Simulation summary

When Na$_{3}$Tl$_{3}$CdCl$_{8}$ (#166) is calculated with r2SCAN+rVV10, the electron effective mass m$_{n}$* (density of states) is 0.61 m_0, the conduction band effective density of states N$_{c}$ at 300 K is 1.2e+19 cm^-3, the energy difference between the first and second conduction bands is 0.62 eV, the hole effective mass is 1.1 m_0, the density of states effective mass of holes is 1.6 m_0 and the valence-band effective DOS at 300 K is 5e+19 cm^-3.
We ran r²SCAN on ZrRhIrIn (I-4m2) and found that its 4d orbital population per Zr atom (occupied states) is 2.9, its occupied Zr 4d band centre relative to E$_{F}$ is -3.17 eV, its 4d orbital population per Rh atom (occupied states) is 8.4, its occupied Rh 4d band centre relative to E$_{F}$ is -2.75 eV, its 5d orbital population per Ir atom (occupied states) is 8.0 and its occupied Ir 5d band centre relative to E$_{F}$ is -2.97 eV.